r2SCAN gives O8SnZr3 (#215) a B_0 of 224 GPa.
r2SCAN gives Ag5Au4Zn2 (#12) a B_0 of 123 GPa.
r2SCAN+U predicts that CuGd3O6 (#2) has a B_0 of 141 GPa.
r2SCAN+rVV10 gives GaSr2 (#12) a B_0 of 20 GPa.
r2SCAN gives Co2ZrSn (P4/mmm) a B_0 of 130 GPa.
r2SCAN+rVV10 predicts that Cu2Se3Si (#9) has a B_0 of 76 GPa.
r2SCAN predicts that Au5NbPd6 (#65) has a B_0 of 176 GPa.
r2SCAN gives AlFe2 (#164) a B_0 of 155 GPa.